First-principles data

| Crystal | Symmetry | Case | Method | Remark | Result |
|---|---|---|---|---|---|
| A1 (fcc) Cu as an ideal crystal | - | 0 K tension perpendicular to (553), fixed in-plane lattice, zero shear, smallest oriented cell, no slip possible | DFT-r2SCAN | not checked against measurements | ideal tensile strength (the highest normal stress) 23.6 GPa |
| Mo | Im-3m | ordered substitutional alloy with Ru occupying 1/16 of the Mo sites, neutral Mo15Ru supercell, space group Pm-3m, uniaxial tension along [100], transverse stresses relaxed | DFT-PBEsol | not checked against measurements; earlier instabilities weren't tested | ideal tensile strength (first peak of the true stress) 26.0 GPa; engineering tensile strain at the peak stress 11.2 %; change in the ideal tensile strength from the pure host's -13.7 % |
| cubic Ag | Fm-3m | under uniaxial tension along [100], all other stress components relaxed | DFT-PBEsol | the same calculation in r2SCAN missed its lab check; in r2SCAN an instability sets in before the peak | ideal tensile strength (first peak of the true stress) 16.4 GPa |
| Ru | P63/mmc | ordered substitutional alloy with Sb occupying 1/16 of the Ru sites, electrically neutral P-6m2 cell of Ru15Sb, tensile test along [0001], fully relaxed apart from the imposed strain | RPBE | not checked against measurements; earlier instabilities weren't tested; the pure host has one before its peak | ideal tensile strength (first peak of the true stress) 29.6 GPa; engineering tensile strain at the peak stress 11.1 %; change in the ideal tensile strength from the pure host's -25.6 % |